When the point defect B_Si in 3C-SiC (F4̄3m) (-1 charge state, 1 × 10²⁰ defects per cm³, at 300 K within the relaxation time approximation, excluding scattering by free carriers) is calculated with PBEsol (partly with r²SCAN force constants) + T-matrix and Boltzmann transport (remark: the same calculation in r2SCAN missed its lab check on dopants that give free carriers; the defect's scattering is probably a little low), the phonon frequency at 50% cumulative lattice thermal conductivity is 4.6 THz and the MFP below which phonons contribute 50% of the lattice thermal conductivity is 750 nm.